Computed values

* Ni2Al3 (space group P-3m1, no. 164), Rh solute, rich limits set by the pure elements or spontaneous vacancies, ignoring other compounds: r2SCAN (remark: this method missed its lab check) activation energy for Ni-vacancy-mediated diffusion at equilibrium under Ni-rich conditions, referenced to the most stable site 4.79 eV, equilibrium activation energy for diffusion by the Ni vacancy mechanism, relative to its most stable site (Al-rich limit) 3.19 eV